BEEF-vdW predicts that a neutral As vacancy (4-fold site) in Sr2Pd4GeAs3 (P-4m2) (30-atom cell) has a near-Fermi-level density of states (DOS, window half-width ≈ 0.4 eV) of 0.543 states/eV per atom.
HSE06 gives Si-site As in ZrCoSi (P4/nmm, tetragonal) (1 of 8 replaced) a near-Fermi-level density of states (DOS, window half-width ≈ 0.4 eV) of 0.436 states/eV per atom.
BEEF-vdW predicts that MnFe4 (P-1) has a near-Fermi-level density of states (DOS, window half-width ≈ 0.4 eV) of 1.035 states/eV per atom, a spin polarization ratio near the Fermi energy of 39.71 % and a highest spin magnetic moment among all atomic sites of 2.196 μ_B.
HSE03 predicts that a neutral Ga vacancy in HfCo2Ga (Fm-3m) (32-atom cell) has a near-Fermi-level density of states (DOS, window half-width ≈ 0.4 eV) of 0.659 states/eV per atom, a spin polarization ratio near the Fermi energy of -40.95 %, a net spin magnetization integrated over the cell of 18.08 μ_B and a highest spin magnetic moment among all atomic sites of 1.568 μ_B.
PBEsol predicts that Ge-site Si in Sr2Zn2GeSn (P-6m2, hexagonal) (1 of 4 replaced) has a near-Fermi-level density of states (DOS, window half-width ≈ 0.4 eV) of 0.314 states/eV per atom.
LDA predicts that Co-site Ni in MgZrIrCo (F-43m, cubic) (1 of 8 replaced) has a near-Fermi-level density of states (DOS, window half-width ≈ 0.4 eV) of 0.518 states/eV per atom and a highest spin magnetic moment among all atomic sites of 0.001 μ_B.
vdW-DF3-opt2 predicts that Mg substituting for Sc in rock-salt ScS (Fm-3m) (1 in 16) has a near-Fermi-level density of states (DOS, window half-width ≈ 0.4 eV) of 0.502 states/eV per atom.
r2SCAN gives Ga-site Ge in SrGaSi (P-6m2, hexagonal) (1 of 8 replaced) a near-Fermi-level density of states (DOS, window half-width ≈ 0.4 eV) of 0.357 states/eV per atom.